Computed values

| Compound | Case | Theory | Remark | Binding energy offset of the gallium 2p3/2 photoemission peak from the substrate's own peak [eV] |
|---|---|---|---|---|
| OH-covered β-Ga2O3(010) (terminal hydroxyl density 5.8 nm⁻², bridging hydroxyl density 5.8 nm⁻²) | surface Ga atom (bonded to 5 O, and to O of the adsorbate; 1.7 Å below the adsorbate-free surface's top heavy atom) beside the adsorbed product of the step O-H* + AlMe2(OiPr) → O-AlMe(OiPr)* + CH4, areal coverage of 0.73 per square nanometer | PBEsol ΔSCF on r²SCAN+rVV10 geometries | its lab check passed, but had no case like this; the product may have lower forms | 0.04 |